Compound, System, Theory, Remark, C_Q (e²qQ/h) of ¹⁷O [MHz]
low-density non-crystalline InGaZnO4 (mass density 5.24 g/cm³), "O atom (bonded to 2 In and 1 Ga; 2.70 Å from the defect) at an O vacancy holding two H (charge 0; as two H on metals; the missing O was bonded to 2 Ga and 2 Zn; nearest metals Ga at 1.8 Å, Zn at 2.1 Å, Ga at 2.7 Å, Zn at 2.7 Å and Zn at 3.6 Å)", LAK on r2SCAN geometries, such values missed their lab check; a learned potential made the glass; includes a lasting rearrangement of the glass, 4.09